We ran r2SCAN+rVV10 with HSE06 band edges on the Bi2GeTe4(0001)/calcium fluoride (111) interface (remark: this method missed its lab check) and found that its conduction offset (film less substrate) is -4.77 eV.
When the bismuth oxysulfide (110)/barium orthoplumbate (112) interface is calculated with r2SCAN+rVV10 with HSE06 band edges (remark: this method missed its lab check), the conduction offset (film less substrate) is 0.16 eV.
When the silicon triboride (010)/zinc monoantimonide (010) interface is calculated with r2SCAN+rVV10 with HSE06 band edges (remark: this method missed its lab check), the conduction offset (film less substrate) is 0.59 eV.
We ran r2SCAN+rVV10 with HSE06 band edges on the Bi12GeO20(110)/indium oxide (110) interface (remark: this method missed its lab check) and found that its conduction offset (film less substrate) is 1.62 eV.
When the GST124(0001)/lutetium pyrosilicate (010) interface is calculated with r2SCAN+rVV10 with HSE06 band edges (remark: this method missed its lab check), the conduction offset (film less substrate) is -4.30 eV.
We ran r2SCAN+rVV10 with HSE06 band edges on I4/mmm Bi2O2Se(103) on Pm-3m SrTiO3(110) and found that its conduction offset (film less substrate) is -0.80 eV.
When the copper(I) chloride (110)/SiGe(110) interface is calculated with r2SCAN+rVV10 with dielectric-dependent hybrid r2SCAN band edges (remark: this method missed its lab check), the conduction offset (film less substrate) is -0.67 eV.
When the zinc germanium arsenide (100)/AlInAs2(001) [zincblende (100)] interface, lattice match 3 is calculated with r2SCAN+rVV10 with HSE06 band edges (remark: not checked against measurements), the conduction offset (film less substrate) is -0.03 eV.
When the hexagonal molybdenum disulfide (0001)/lead fluoride (111) interface is calculated with r2SCAN+rVV10 with HSE06 band edges (remark: this method missed its lab check), the conduction offset (film less substrate) is -2.11 eV.
When the Bi2Te2S(0001)/sodium tetrafluoroaluminate (010) interface is calculated with r2SCAN+rVV10 with HSE06 band edges (remark: this method missed its lab check), the conduction offset (film less substrate) is -4.66 eV.
When the bismuth germanate (100)/boron phosphide (100) interface is calculated with r2SCAN+rVV10 with HSE06 band edges (remark: this method missed its lab check), the conduction offset (film less substrate) is -0.18 eV.
When the potassium trisulfide (010)/calcium peroxide (001) interface is calculated with r2SCAN+rVV10 with HSE06 band edges (remark: this method missed its lab check), the conduction offset (film less substrate) is -0.82 eV.
When F-43m BP(110) on P21/c Bi2O3(11-1) is calculated with r2SCAN+rVV10 with HSE06 band edges, the conduction offset (film less substrate) is 0.31 eV.
When the bismuth silicon oxide (100)/SrGd2O4(001) interface is calculated with r2SCAN+rVV10 with HSE06 band edges (remark: 4f levels left out; this method missed its lab check), the conduction offset (film less substrate) is -1.68 eV.
We ran r2SCAN+rVV10 with HSE06 band edges on the lead fluoride (111)/thorium oxytelluride (001) interface (remark: this method missed its lab check) and found that its conduction offset (film less substrate) is 1.68 eV.
We ran r2SCAN+rVV10 with HSE06 band edges on the calcium chloride (010)/zinc monoantimonide (010) interface (remark: this method missed its lab check) and found that its conduction offset (film less substrate) is 2.59 eV.
When the lead selenide (100)/SrMg2N2(0001) interface is calculated with r2SCAN+rVV10 with HSE06 band edges (remark: this method missed its lab check), the conduction offset (film less substrate) is -2.58 eV.
We ran r2SCAN+rVV10 with HSE06 band edges on the boron arsenide (111)B/beryllium sulfide (111)A interface, lattice match 4 (remark: not checked against measurements) and found that its conduction offset (film less substrate) is -0.41 eV.
We ran r2SCAN+rVV10 with HSE06 band edges on Pnma GeS(100) on P21/c Bi2O3(010) (remark: this method missed its lab check) and found that its conduction offset (film less substrate) is 0.71 eV.
We ran r2SCAN+rVV10 with HSE06 band edges on R-3m Bi2GeTe4(0001) on I4/mmm Bi2O2Se(103) (remark: this method missed its lab check) and found that its conduction offset (film less substrate) is -0.44 eV.
When the bismuth trifluoride (010)/HgCdTe2(001) [zincblende (100)] interface is calculated with r2SCAN+rVV10 with HSE06 band edges (remark: this method missed its lab check), the conduction offset (film less substrate) is 0.61 eV.
We ran r2SCAN+rVV10 with HSE06 band edges on the barium carbonate (101)/bismuth germanate (100) interface (remark: this method missed its lab check) and found that its conduction offset (film less substrate) is 2.18 eV.
We ran r2SCAN+rVV10 with HSE06 band edges on the lead selenide (100)/magnesium oxide (100) interface (remark: this method missed its lab check) and found that its conduction offset (film less substrate) is -4.63 eV.
When the ScAl3N4(010) [wurtzite (11-20)]/bismuth oxyselenide (112) interface is calculated with r2SCAN+rVV10 with HSE06 band edges, the conduction offset (film less substrate) is 3.28 eV.
We ran r2SCAN+rVV10 with HSE06 band edges on the lead selenide (110)/trigonal silica(01-11) interface (remark: this method missed its lab check) and found that its conduction offset (film less substrate) is -4.04 eV.
When the bismuth oxyiodide (001)/gallium phosphide (110) interface is calculated with r2SCAN+rVV10 with HSE06 band edges (remark: this method missed its lab check), the conduction offset (film less substrate) is -1.46 eV.
When the bismuth oxybromide (001)/zinc indium selenide (100) interface is calculated with r2SCAN+rVV10 with HSE06 band edges (remark: this method missed its lab check), the conduction offset (film less substrate) is 0.07 eV.
When the Ba3W2O9(11-23)/bismuth trifluoride (101) interface is calculated with r2SCAN+rVV10 with HSE06 band edges (remark: this method missed its lab check), the conduction offset (film less substrate) is 1.13 eV.